DFT results

Within ωB97X-D3(BJ), gaseous ZnMe(OtBu)⁻ (doublet, anion of: (tert-butoxo)(methyl)zinc) (remark: the ion is at best metastable) is found to have a Zn partial atomic charge (Hirshfeld) of -0.01 e, a net Hirshfeld charge on the Me ligand of -0.41 e, a total Hirshfeld charge of the OC(CH₃)₃ fragment of -0.57 e, a Hirshfeld ρs(Zn) of 0.78, a Hirshfeld spin on the Me ligand of 0.16 and a Hirshfeld spin population on the tert-butoxide ligand of 0.06.

gaseous ZnCl(NSi2H6) (name: chloro(disilylamido)zinc) was studied in ωB97X-D3(BJ), where its Zn partial atomic charge (Hirshfeld) equals 0.60 e, its Cl partial atomic charge (Hirshfeld) equals -0.29 e and its Hirshfeld charge on the disilylamido ligand equals -0.30 e.

Within ωB97X-D3(BJ), gaseous Zn(OH)(hfac)⁻ (doublet, anion of: (hexafluoroacetylacetonato)(hydroxo)zinc) is found to have a Zn partial atomic charge (Hirshfeld) of 0.56 e, a Hirshfeld charge on the OH ligand of -0.40 e, a Hirshfeld charge on the hexafluoroacetylacetonato ligand of -1.16 e, a Hirshfeld ρs(Zn) of 0.01, a Hirshfeld spin population on the hydroxo ligand of 0.00 and a Hirshfeld spin population on the hexafluoroacetylacetonato ligand of 0.99.

gaseous ZnF (name: zinc monofluoride) was studied in ωB97X-D3(BJ), where its Zn partial atomic charge (Hirshfeld) equals 0.40 e, its F partial atomic charge (Hirshfeld) equals -0.40 e, its Hirshfeld ρs(Zn) equals 0.91 and its Hirshfeld ρs(F) equals 0.10.

Within ωB97X-D3(BJ), gaseous ZnMeI (name: iodo(methyl)zinc) is found to have a Zn partial atomic charge (Hirshfeld) of 0.46 e, a net Hirshfeld charge on the Me ligand of -0.19 e and an I partial atomic charge (Hirshfeld) of -0.26 e.

gaseous Zn(acac)2⁺ (doublet, cation of: bis(acetylacetonato)zinc) was studied in ωB97X-D3(BJ), where its Zn partial atomic charge (Hirshfeld) equals 0.59 e, its least positive Hirshfeld charge on one acetylacetonato ligand equals -0.14 e, its most positive Hirshfeld charge on one acetylacetonato ligand equals 0.54 e, its Hirshfeld ρs(Zn) equals 0.01, its lowest Hirshfeld spin population on one acetylacetonato ligand equals 0.00 and its highest Hirshfeld spin population on one acetylacetonato ligand equals 0.99.

Within ωB97X-D3(BJ), gaseous ZnEt(CF3)⁻ (doublet, anion of: ethyl(trifluoromethyl)zinc) is found to have a Zn partial atomic charge (Hirshfeld) of -0.02 e, an ethyl group Hirshfeld charge q(Et) of -0.44 e, a net charge on the trifluoromethyl ligand from Hirshfeld population analysis of -0.55 e, a Hirshfeld ρs(Zn) of 0.75, a Hirshfeld spin population on the ethyl ligand of 0.14 and a Hirshfeld ρ_spin(CF3) of 0.11.

gaseous ZnH(CF3)⁻ (doublet, anion of: hydrido(trifluoromethyl)zinc) was studied in ωB97X-D3(BJ), where its Zn partial atomic charge (Hirshfeld) equals -0.17 e, its H partial atomic charge (Hirshfeld) equals -0.26 e, its net charge on the trifluoromethyl ligand from Hirshfeld population analysis equals -0.57 e, its Hirshfeld ρs(Zn) equals 0.80, its Hirshfeld ρs(H) equals 0.09 and its Hirshfeld ρ_spin(CF3) equals 0.11.

gaseous ZnEt2(OH2) (name: aquadiethylzinc) was studied in ωB97X-D3(BJ), where its Zn partial atomic charge (Hirshfeld) equals 0.43 e, its net charge on each ethyl moiety from Hirshfeld population analysis equals -0.27 e and its Hirshfeld charge on the aqua ligand equals 0.12 e.

gaseous ZnH(NHtBu)⁻ (doublet, anion of: (tert-butylamido)hydridozinc) was studied in ωB97X-D3(BJ) (remark: the ion is at best metastable), where its Zn partial atomic charge (Hirshfeld) equals -0.20 e, its Hirshfeld atomic charge of the terminal H on the Zn centre equals -0.25 e, its Hirshfeld charge on the tert-butylamido ligand equals -0.54 e, its Hirshfeld ρs(Zn) equals 0.81, its Hirshfeld spin on the terminal H bound directly to the central Zn equals 0.07 and its Hirshfeld spin population on the tert-butylamido ligand equals 0.12.

gaseous ZnMe(O2CH) (name: (formato)(methyl)zinc) was studied in ωB97X-D3(BJ), where its Zn partial atomic charge (Hirshfeld) equals 0.58 e, its net Hirshfeld charge on the Me ligand equals -0.20 e and its Hirshfeld charge on the formato ligand equals -0.38 e.

gaseous ZnMe2(PH3) (name: dimethyl(phosphine)zinc) was studied in ωB97X-D3(BJ), where its Zn partial atomic charge (Hirshfeld) equals 0.41 e, its Hirshfeld fragment charge per coordinated methyl group equals -0.26 e and its net charge on coordinated phosphine from Hirshfeld population analysis equals 0.11 e.

gaseous ZnMe(tBu) (name: (tert-butyl)(methyl)zinc) was studied in ωB97X-D3(BJ), where its Zn partial atomic charge (Hirshfeld) equals 0.48 e, its net Hirshfeld charge on the Me ligand equals -0.24 e and its Hirshfeld partial charge of the t-Bu group equals -0.24 e.

Within ωB97X-D3(BJ), gaseous Zn(NHMe)⁻ (singlet, anion of: (methylamido)zinc) is found to have a Zn partial atomic charge (Hirshfeld) of -0.44 e and a Hirshfeld charge on the methylamido ligand of -0.56 e.

Within ωB97X-D3(BJ), gaseous Zn(iPr)2⁻ (doublet, anion of: diisopropylzinc) (remark: the ion is at best metastable) is found to have a Zn partial atomic charge (Hirshfeld) of 0.03 e, a Hirshfeld charge on each isopropyl ligand of -0.51 e, a Hirshfeld ρs(Zn) of 0.64 and a Hirshfeld spin population on each isopropyl ligand of 0.18.

Within ωB97X-D3(BJ), gaseous ZnCl(OEt) (name: chloro(ethoxo)zinc) is found to have a Zn partial atomic charge (Hirshfeld) of 0.59 e, a Cl partial atomic charge (Hirshfeld) of -0.30 e and a Hirshfeld charge on the ethoxy ligand of -0.30 e.

gaseous ZnH(OMe)⁺ (doublet, cation of: hydrido(methoxo)zinc) was studied in ωB97X-D3(BJ), where its Zn partial atomic charge (Hirshfeld) equals 0.69 e, its Hirshfeld atomic charge of the terminal H on the Zn centre equals -0.05 e, its methoxo ligand charge (Hirshfeld) equals 0.36 e, its Hirshfeld ρs(Zn) equals 0.03, its Hirshfeld spin on the terminal H bound directly to the central Zn equals 0.00 and its sum of Hirshfeld atomic spin populations over the methoxo ligand equals 0.98.

gaseous ZnMe(NMe2)⁺ (doublet, cation of: (dimethylamido)(methyl)zinc) was studied in ωB97X-D3(BJ) (remark: a structure keeps a stray imaginary mode), where its Zn partial atomic charge (Hirshfeld) equals 0.64 e, its net Hirshfeld charge on the Me ligand equals -0.08 e, its partial charge of the N(CH₃)₂ ligand by Hirshfeld partitioning equals 0.44 e, its Hirshfeld ρs(Zn) equals 0.04, its Hirshfeld spin on the Me ligand equals -0.01 and its NMe2 Hirshfeld spin population equals 0.96.

Within ωB97X-D3(BJ), gaseous Zn(SiCl3)Cl⁻ (doublet, anion of: chloro(trichlorosilyl)zinc) is found to have a Zn partial atomic charge (Hirshfeld) of 0.04 e, a Hirshfeld charge on the trichlorosilyl ligand of -0.56 e, a Hirshfeld atomic charge of the terminal Cl on the Zn centre of -0.48 e, a Hirshfeld ρs(Zn) of 0.70, a Hirshfeld spin population on the trichlorosilyl ligand of 0.23 and a Hirshfeld spin on the terminal Cl bound directly to the central Zn of 0.07.

Within ωB97X-D3(BJ), gaseous Zn(acac)2⁻ (doublet, anion of: bis(acetylacetonato)zinc) is found to have a Zn partial atomic charge (Hirshfeld) of 0.55 e, a least positive Hirshfeld charge on one acetylacetonato ligand of -1.11 e, a most positive Hirshfeld charge on one acetylacetonato ligand of -0.44 e, a Hirshfeld ρs(Zn) of 0.01, a lowest Hirshfeld spin population on one acetylacetonato ligand of 0.00 and a highest Hirshfeld spin population on one acetylacetonato ligand of 0.98.

Within ωB97X-D3(BJ), gaseous ZnEt(OMe) (name: ethyl(methoxo)zinc) is found to have a Zn partial atomic charge (Hirshfeld) of 0.55 e, an ethyl group Hirshfeld charge q(Et) of -0.19 e and a methoxo ligand charge (Hirshfeld) of -0.36 e.

gaseous Zn(OSiMe3)⁻ (singlet, anion of: (trimethylsiloxo)zinc) was studied in ωB97X-D3(BJ), where its Zn partial atomic charge (Hirshfeld) equals -0.30 e and its Hirshfeld charge on the trimethylsiloxo ligand equals -0.70 e.

Within ωB97X-D3(BJ), gaseous ZnMe(NEt2)⁻ (doublet, anion of: (diethylamido)(methyl)zinc) (remark: the ion is at best metastable) is found to have a Zn partial atomic charge (Hirshfeld) of 0.03 e, a net Hirshfeld charge on the Me ligand of -0.42 e, a Hirshfeld charge on the NEt2 ligand of -0.61 e, a Hirshfeld ρs(Zn) of 0.69, a Hirshfeld spin on the Me ligand of 0.14 and a Hirshfeld ρ_spin(NEt2) of 0.17.